According to GGA-PBEsol, In2Sn2O7 (No. 12) (at p = 6 GPa) has a m_e* of 0.20 m₀.
At the TPSS level, LiRuN (P63mc) (remark: doubtful: the gap is so narrow that the bands may be inverted) shows a m_e* of 1.62 m₀.
According to DFT-LDA, zirconium titanate (ZrTiO4) (No. 115) (remark: doubtful) has a m_e* of 0.92 m₀.
According to GGA-PBE, Sc3Ga2AlN6 (Cm) (+0.8% biaxial strain in the (100) plane) has a m_e* of 0.32 m₀.
At the GGA-PBE level, Ga5AlP4As2 (No. 156) (-0.8% [11-20] uniaxial strain) (remark: doubtful) shows a m_e* of 0.22 m₀.
According to GGA-PBEsol, GeSiO4 (No. 5) ((001) biaxial strain, ε = +0.75%) has a m_e* of 0.65 m₀.
At the GGA-PBE level, SnSiO4 (No. 51) shows a m_e* of 0.49 m₀.
At the r²SCAN level, InGaAlAs3 (No. 8) shows a m_e* of 0.07 m₀.
At the AM05 level, GaAl2BN4 (Pm) shows a m_e* of 0.31 m₀.
At the GGA-PBE level, Ba2HgZnO4 (P2) shows a m_e* of 0.76 m₀.
According to GGA-PBE, YLuGa2O6 (I-42m) has a m_e* of 0.99 m₀.
At the DFT-LDA level, Ga3AlN4 (No. 38) shows a m_e* of 0.21 m₀.
At the r²SCAN level, LaLuSi2O7 (No. 5) (+2.25% [100]/[010] shear strain) shows a m_e* of 0.56 m₀.
At the PBE+D3(BJ) level, WMoS2Se2 (No. 8) (under uniaxial strain of +3.6% in the [001] direction, other dimensions fixed) (remark: doubtful) shows a m_e* of 1.10 m₀.
According to GGA-PBEsol, Na5InSe2S2 (No. 4) (under uniaxial strain of +1% in the [001] direction, other dimensions fixed) has a m_e* of 0.23 m₀.
At the WC level, a 2D form of thallous iodide (TlI) (biaxial strain ε_∥ = +2%) shows a m_e* of 0.30 m₀.